Calculated properties

B2GP-PLYP-D3(BJ)//ωB97X-D3(BJ) gives electron-impact cracking of RhH(CO)3 gas to Rh(CO)3⁺ + H + 2e⁻ (remark: not checked against measurements) a thermochemical reaction threshold ΔE(0 K) of 10.58 eV. ωB97M-V//ωB97X-D3(BJ) gives the gas-phase dissociative electron attachment e⁻ + VOBr3 → VOBr2 + Br⁻ (remark: not checked against measurements; unsure, as CCSD(T) disagrees) a thermochemical reaction threshold ΔE(0 K) of -0.94 eV. PBE0-D3(BJ)//ωB97X-D3(BJ) predicts that the gas-phase dissociative ionization e⁻ + HfCl3(OAc) → HfCl3⁺ + OAc + 2 e⁻ (remark: not checked against measurements) has a thermochemical reaction threshold ΔE(0 K) of 13.21 eV. r2SCAN-D4//ωB97X-D3(BJ) gives the ionizing collision of an electron with a free SnH2Br molecule producing SnH2 + Br⁺ + 2e (remark: not checked against measurements) a thermochemical reaction threshold ΔE(0 K) of 14.36 eV. PBE0-D3(BJ)//ωB97X-D3(BJ) predicts that the gas-phase dissociative electron attachment e⁻ + TiMeF3 → TiMeF2 + F⁻ (remark: not checked against measurements) has a thermochemical reaction threshold ΔE(0 K) of 2.68 eV. ωB97M-V//ωB97X-D3(BJ) predicts that the fragmentation of an isolated SiH(NH2)2 molecule into SiH(NH2)⁻ and NH2 upon electron attachment (remark: not checked against measurements) has a thermochemical reaction threshold ΔE(0 K) of 2.82 eV. CCSD(T)//ωB97X-D3(BJ) predicts that the gas-phase dissociative ionization e⁻ + Mo(CO)2(CNMe) → Mo(CO)2⁺ + CNMe + 2 e⁻ (CNMe: methyl isocyanide) (remark: not checked against measurements; a large triples correction) has a thermochemical reaction threshold ΔE(0 K) of 9.36 eV. B2GP-PLYP-D3(BJ)//ωB97X-D3(BJ) predicts that the gas-phase DEA channel AsH2(CF3) + e⁻ → AsH2 + CF3⁻ (remark: not checked against measurements) has a thermochemical reaction threshold ΔE(0 K) of 0.98 eV. B2GP-PLYP-D3(BJ)//ωB97X-D3(BJ) predicts that the gas-phase ion-pair formation e⁻ + SnCl2(PMe3) → SnCl2⁻ + PMe3⁺ + e⁻ (remark: not checked against measurements) has a thermochemical reaction threshold ΔE(0 K) of 7.32 eV. CCSD(T)//ωB97X-D3(BJ) predicts that the gas-phase ion-pair formation e⁻ + HfClBr3 → HfClBr2⁺ + Br⁻ + e⁻ (remark: not checked against measurements) has a thermochemical reaction threshold ΔE(0 K) of 8.90 eV. ωB97M-V//ωB97X-D3(BJ) gives the gas-phase dissociative ionization e⁻ + InMe2(NHMe) → InMe2 + NHMe⁺ (rearranged) + 2 e⁻ (remark: not checked against measurements) a thermochemical reaction threshold ΔE(0 K) of 8.89 eV. B2GP-PLYP-D3(BJ)//ωB97X-D3(BJ) predicts that electron-impact ion-pair formation from gas-phase BCl2(NSi2H6) yielding BCl2⁺ and NSi2H6⁻ (remark: not checked against measurements) has a thermochemical reaction threshold ΔE(0 K) of 10.22 eV. PBE0-D3(BJ)//ωB97X-D3(BJ) gives the gas-phase dissociative electron attachment e⁻ + AlMe2(NSi2H6) → AlMe2⁻ + NSi2H6 (remark: not checked against measurements) a thermochemical reaction threshold ΔE(0 K) of 3.98 eV. PBE0-D3(BJ)//ωB97X-D3(BJ) gives the gas-phase dissociative electron attachment e⁻ + TiCpH3 → TiH3 + Cp⁻ (remark: not checked against measurements) a thermochemical reaction threshold ΔE(0 K) of 2.14 eV. CCSD(T)//ωB97X-D3(BJ) gives the gas-phase dissociative ionization e⁻ + PCl2(NHMe) → PCl2⁺ + NHMe + 2 e⁻ (remark: not checked against measurements) a thermochemical reaction threshold ΔE(0 K) of 11.93 eV. ωB97M-V//ωB97X-D3(BJ) predicts that the dissociative attachment process e + WFCl2 → F + WCl2⁻ in the gas phase (remark: not checked against measurements; a ground state's spin is unsure) has a thermochemical reaction threshold ΔE(0 K) of 3.61 eV.